1. CaGeZn(11-20) (space group P-6m2, No. 187), 8.4 Å thick film: PBEsol mean nearest-neighbour (NN) spacing 2.606 Å, slab thickness between the outermost nuclei 6.633 Å, shortest interatomic distance 2.354 Å
2. C2La2O, film with its surfaces parallel to the (010) planes, around 9 Å in thickness, indices relative to the ordered structure's axes, outermost C exchanged for B: PBEsol mean nearest-neighbour (NN) spacing 1.992 Å, distance between the outermost atomic planes 7.489 Å, substituent–host nearest-neighbor distance in the film 1.409 Å
3. C5Nb2Ti3(100) (space group C2/m, No. 12), 4.4 Å thick film: r2SCAN mean nearest-neighbour (NN) spacing 2.030 Å, slab thickness between the outermost nuclei 3.386 Å, shortest interatomic distance 2.017 Å
4. NbNi4 (space group Imma), (001) surface, 12.2 Å film: r2SCAN mean nearest-neighbour (NN) spacing 2.423 Å, slab thickness between the outermost nuclei 10.88 Å, shortest interatomic distance 2.336 Å
5. Al2B4N5P (space group R3, No. 146), 2D sheet, layer number N = 1: HSE06+D3 mean nearest-neighbour (NN) spacing 1.555 Å, distance between the outermost atomic planes 3.500 Å, a-axis lattice constant 4.878 Å
6. MnPt3(0001) (space group P63/mmc, No. 194), 4.5 Å thick film: r2SCAN mean nearest-neighbour (NN) spacing 2.717 Å, slab thickness between the outermost nuclei 2.335 Å, shortest interatomic distance 2.703 Å
7. ScNiP (space group Pnma), (010) surface, 5.6 Å film: r2SCAN mean nearest-neighbour (NN) spacing 2.381 Å, slab thickness between the outermost nuclei 3.882 Å, shortest interatomic distance 2.190 Å
8. HfN2Ti(010) (space group Pmmn, No. 59), 8.7 Å thick film: r2SCAN mean nearest-neighbour (NN) spacing 2.116 Å, slab thickness between the outermost nuclei 6.673 Å, shortest interatomic distance 2.038 Å
9. PSi (space group R3m, No. 160), 2D sheet, layer number N = 1: HSE06+D3 mean nearest-neighbour (NN) spacing 2.254 Å, distance between the outermost atomic planes 4.359 Å, a-axis lattice constant 3.499 Å
10. Ir5MgMo4(110) (space group P4/mmm, No. 123), 5.9 Å thick film: r2SCAN mean nearest-neighbour (NN) spacing 2.645 Å, slab thickness between the outermost nuclei 4.649 Å, shortest interatomic distance 2.572 Å
11. Hf4MgZn5(110) (space group P4/mmm, No. 123), 4.6 Å thick film: r2SCAN mean nearest-neighbour (NN) spacing 2.779 Å, slab thickness between the outermost nuclei 2.893 Å, shortest interatomic distance 2.750 Å
12. Ti2TaMo6 (space group C2/m), (010) surface, 13.2 Å film: r2SCAN mean nearest-neighbour (NN) spacing 2.651 Å, slab thickness between the outermost nuclei 10.95 Å, shortest interatomic distance 2.625 Å
13. AlNi4(100) (space group Imma, No. 74), 7.6 Å thick film: PBEsol mean nearest-neighbour (NN) spacing 2.357 Å, slab thickness between the outermost nuclei 5.820 Å, shortest interatomic distance 2.278 Å
14. LaSeSn(100) (space group P4/nmm, No. 129), 12.5 Å thick film: r2SCAN mean nearest-neighbour (NN) spacing 2.926 Å, slab thickness between the outermost nuclei 10.85 Å, shortest interatomic distance 2.823 Å
15. CaMg2Cu2 (space group I4/mmm), (100) surface, 8.3 Å film: r2SCAN mean nearest-neighbour (NN) spacing 2.611 Å, slab thickness between the outermost nuclei 6.455 Å, shortest interatomic distance 2.326 Å
16. LaPd2Ga2 (space group P4/nmm), (100) surface, 6.6 Å film: r2SCAN mean nearest-neighbour (NN) spacing 2.610 Å, slab thickness between the outermost nuclei 4.731 Å, shortest interatomic distance 2.437 Å
17. HfZr2(001) (space group Cmcm, No. 63), 12.7 Å thick film: r2SCAN mean nearest-neighbour (NN) spacing 3.060 Å, slab thickness between the outermost nuclei 10.07 Å, shortest interatomic distance 3.018 Å
18. La2AgCu (space group Pmn21), (010) surface, 15.0 Å film: r2SCAN mean nearest-neighbour (NN) spacing 2.963 Å, slab thickness between the outermost nuclei 14.00 Å, shortest interatomic distance 2.828 Å
19. Na2O3Ti, film with its surfaces parallel to the (001) planes, thickness of about 8 Å, with substitution of the outermost Na by Li: PBEsol mean nearest-neighbour (NN) spacing 1.903 Å, distance between the outermost atomic planes 6.626 Å, substituent–host nearest-neighbor distance in the film 1.923 Å
20. AlInS2(110) (space group C2/m, No. 12), 5.1 Å thick film: PBEsol mean nearest-neighbour (NN) spacing 2.408 Å, slab thickness between the outermost nuclei 4.108 Å, shortest interatomic distance 2.245 Å
21. Co5Pd(10-10) (space group P-3m1, No. 164), 4.4 Å thick film: r2SCAN mean nearest-neighbour (NN) spacing 2.383 Å, slab thickness between the outermost nuclei 3.248 Å, shortest interatomic distance 2.318 Å
22. BRh6Ti2(111) (space group Fm-3m, No. 225), 9.0 Å thick film: r2SCAN mean nearest-neighbour (NN) spacing 2.154 Å, slab thickness between the outermost nuclei 6.745 Å, shortest interatomic distance 2.001 Å
23. CaLa, film with its surfaces parallel to the (110) planes, approx. thickness: 10 Å, orientation: {100} (parent cubic basis), substitution: Sr for outermost Ca: PBEsol mean nearest-neighbour (NN) spacing 3.558 Å, distance between the outermost atomic planes 8.774 Å, substituent–host nearest-neighbor distance in the film 3.906 Å
24. Sr2PdIn2, (001) film, about 11 Å thick (on the ordered crystal's own axes), with Ga for the outermost In: PBEsol mean nearest-neighbour (NN) spacing 2.811 Å, distance between the outermost atomic planes 8.182 Å, substituent–host nearest-neighbor distance in the film 2.469 Å
25. MgTi(101) (space group P4/nmm, No. 129), 8.2 Å thick film: r2SCAN mean nearest-neighbour (NN) spacing 2.779 Å, slab thickness between the outermost nuclei 6.869 Å, shortest interatomic distance 2.658 Å
26. Mn3Sb2(10-11) (space group R-3m, No. 166), 13.4 Å thick film: PBEsol (remark: doubtful) mean nearest-neighbour (NN) spacing 2.539 Å, slab thickness between the outermost nuclei 12.60 Å, shortest interatomic distance 2.425 Å
27. Br4Cl2NiRb2(101) (space group I4/mmm, No. 139), 11.6 Å thick film: r2SCAN mean nearest-neighbour (NN) spacing 2.576 Å, slab thickness between the outermost nuclei 8.749 Å, shortest interatomic distance 2.226 Å
28. RbAgI2 (space group I-4m2), (100) surface, 9.0 Å film: HSE06 mean nearest-neighbour (NN) spacing 3.034 Å, slab thickness between the outermost nuclei 9.648 Å, shortest interatomic distance 2.767 Å
29. AgMgY2(110) (space group P4/mmm, No. 123), 7.8 Å thick film: r2SCAN mean nearest-neighbour (NN) spacing 3.109 Å, slab thickness between the outermost nuclei 5.330 Å, shortest interatomic distance 2.998 Å
30. AsBrCdHg (space group Pmma, No. 51), 2D sheet, layer number N = 1: HSE06+D3 mean nearest-neighbour (NN) spacing 2.590 Å, distance between the outermost atomic planes 9.593 Å, a-axis lattice constant 4.660 Å, cell parameter along the b axis 10.96 Å
31. Cd2SeTe2Zn(010) (space group Cm, No. 8), 8.8 Å thick film: HSE06 mean nearest-neighbour (NN) spacing 2.571 Å, slab thickness between the outermost nuclei 7.280 Å, shortest interatomic distance 2.397 Å
32. SSeW (space group Pm, No. 6), 2D sheet, 2 monolayers: r2SCAN+D3(BJ) mean nearest-neighbour (NN) spacing 2.444 Å, distance between the outermost atomic planes 9.771 Å, mean interlayer distance 6.410 Å